Calculated properties

Mg4Rh2PtAu(10-10) surface (space group R-3m, rhombohedral), 6.4 Å film by DFT-HSE06 (remark: doubtful: it includes the strain energy of another functional's geometry) => surface energy 1.69 J/m²
Cu2FeAlO4(10-10) surface (space group P-3m1, trigonal), 4.9 Å film by DFT-PBEsol (remark: doubtful: the run may have ended in a false, metastable or unconverged electronic or spin state) => surface energy 0.81 J/m²
Ca2NF(001) surface (space group Fd-3m, cubic), 4.9 Å film by DFT-HSE06 => surface energy 0.62 J/m²
SrPtAs(11-20) surface (space group P-6m2, hexagonal), 4.3 Å film by MACE-MPA-0 (machine-learned potential) (remark: doubtful) => surface energy 0.69 J/m²
BaAuSn3(100) surface (space group I4mm, tetragonal), 10.0 Å film by HSE12+SOC (remark: doubtful: it includes the strain energy of another functional's geometry) => surface energy 0.50 J/m²
Ba2MgF6(100) surface (space group I4/mmm, tetragonal), 4.0 Å film by SevenNet-0 (machine-learned potential) => surface energy 0.35 J/m²
Rh2WO6 (space group P42/mnm), (001) surface, 18.0 Å film by BLYP (remark: doubtful: it includes the strain energy of another functional's geometry) => surface energy 1.19 J/m²
Ti5GeSb2(101) surface (space group I4/mcm, tetragonal), 11.5 Å film by DFT (LDA) (remark: doubtful: it includes the strain energy of another functional's geometry) => surface energy 1.80 J/m²
CaGaAl2 (space group Pnma), (001) surface, 11.3 Å film by PET-OMAD-S (machine-learned potential) => surface energy 0.80 J/m²
ScMnPt2(100) surface (space group I4/mmm, tetragonal), 6.1 Å film by vdW-DF (remark: doubtful: it includes the strain energy of another functional's geometry) => surface energy 1.52 J/m²
Co2PtNi2 (space group I4/mmm), (110) surface, 3.6 Å film by EAM (force field) => surface energy 2.29 J/m²
RhNiCu4(110) surface (space group P4/mmm, tetragonal), 5.4 Å film by mBEEF (remark: doubtful: it includes the strain energy of another functional's geometry) => surface energy 1.67 J/m²
Pt5Pd3(110) surface (space group P4/mmm, tetragonal), 9.8 Å film by HSEsol (remark: doubtful: it includes the strain energy of another functional's geometry) => surface energy 2.08 J/m²
Be2Hf(11-20) surface (space group P6/mmm, hexagonal), 7.5 Å film by DFT-r2SCAN => surface energy 2.75 J/m²
TaMo6(11-20) surface (space group R-3, rhombohedral), 17.6 Å film by EAM (force field) => surface energy 2.35 J/m²
TiIrAu(100) surface (space group C2/m, monoclinic), 17.4 Å film by optB88-vdW (remark: doubtful: it includes the strain energy of another functional's geometry) => surface energy 2.09 J/m²
InAl2B2As5 (space group R3m), (11-20) surface, 7.6 Å film by DFT-r2SCAN => surface energy 0.45 J/m²
Rb2CaZn2Se4(010) surface (space group C2/m, monoclinic), 8.2 Å film by BEEF-vdW (remark: doubtful: it includes the strain energy of another functional's geometry) => surface energy 0.51 J/m²
Zr3C(11-20) surface (space group R-3m, rhombohedral), 9.7 Å film by PET-MAD-S 1.6 (machine-learned potential) => surface energy 2.17 J/m²
Hf2CrN3 (space group Immm), (001) surface, 18.4 Å film by DFT-HSE06 (remark: doubtful: it includes the strain energy of another functional's geometry) => surface energy 2.84 J/m²
Sc3Ru3Ge2Si(10-10) surface (space group P-62m, hexagonal), 17.9 Å film by SevenNet-0 (machine-learned potential) => surface energy 1.60 J/m²
K2NaBi(10-10) surface (space group P63/mmc, hexagonal), 14.8 Å film by MS0 (remark: doubtful: it includes the strain energy of another functional's geometry) => surface energy 0.49 J/m²
Mg5Bi(10-10) surface (space group R32, rhombohedral), 8.0 Å film by DFT-HSE06 (remark: doubtful: it includes the strain energy of another functional's geometry) => surface energy 0.56 J/m²
InAl3As3Sb (space group Cm), (010) surface, 6.3 Å film by PET-MAD-S 1.6+D3(BJ) (machine-learned potential) => surface energy 0.85 J/m²